DFT results

zinc silicon arsenide (ZnSiAs2) (P-42c, tetragonal) / r2SCAN+rVV10 / crystallographic density Dx 4.76 g/cc / decomposition energy (negative if stable) 24 meV atom⁻¹ / E_coh 3.40 eV per atom [experimental value: ZnSiAs2 (chalcopyrite, I-42d): density = 4.7 g/cm³]
Zr2O3S (Pcca) / r2SCAN / crystallographic density Dx 5.82 g/cc / decomposition energy (negative if stable) 36 meV atom⁻¹ / E_coh 7.04 eV per atom
In2BiTe (P4/mmm) / r2SCAN / crystallographic density Dx 7.74 g/cc / decomposition energy (negative if stable) 79 meV atom⁻¹ / E_coh 2.54 eV per atom / DOS at the Fermi level 0.37 per eV per atom
Lu2AsTe (P63/mmc, hexagonal) / r2SCAN+rVV10 / crystallographic density Dx 9.29 g/cc / decomposition energy (negative if stable) -77 meV atom⁻¹ / E_coh 5.30 eV per atom / DOS at the Fermi level 0.40 per eV per atom
Bi2Ta3S6 (P63/mcm, hexagonal) / r2SCAN / crystallographic density Dx 7.67 g/cc / decomposition energy (negative if stable) -38 meV atom⁻¹ / E_coh 5.22 eV per atom / DOS at the Fermi level 0.30 per eV per atom
hafnium oxysulfide (HfOS) (C2/m, monoclinic) / r2SCAN+rVV10 / crystallographic density Dx 8.34 g/cc / E_coh 6.87 eV per atom
Sr11GaSb9 (Iba2) / r2SCAN+rVV10 / crystallographic density Dx 4.99 g/cc / decomposition energy (negative if stable) -15 meV atom⁻¹ / E_coh 3.58 eV per atom
TaW2 (P-3c1) / r2SCAN / crystallographic density Dx 18.06 g/cc / decomposition energy (negative if stable) 186 meV atom⁻¹ / E_coh 7.90 eV per atom / DOS at the Fermi level 0.77 per eV per atom